- Al(110) surface carrying 6.7 adsorbed sulfur atoms per nm², with no termination before adsorption, reaction 1/2 S2(g) → S(surface), 0.90 nm² cell: r²SCAN+rVV10 (remark: this method missed its lab check; a rebuilt layer, which a real surface needn't reach) mean energy of reaction for building up this coverage from zero -2.74 eV, avg. reaction energy, initial coverage 4.4 nm⁻², final coverage as stated -2.84 eV
- rearranged, initially bare m-HfO2(001) slab with O replaced at an areal density of 5.7 nm⁻² by 2 Cl per O, reaction O(surface) + 2 HCl(g) → 2 Cl(surface) + H2O(g), 1.05 nm² cell: HSE06//r²SCAN+rVV10 (remark: not checked against measurements; a rebuilt layer, which a real surface needn't reach) mean energy of reaction for building up this coverage from zero -1.15 eV, avg. reaction energy, initial coverage 2.8 nm⁻², final coverage as stated -0.65 eV